First-principles data

YF3 (space group Pnma), Ti migration by the interstitial mechanism, orthorhombic, charge +2, unpaired electrons: 2 by HSE06 -> [0 1 0] migration barrier 1.34 eV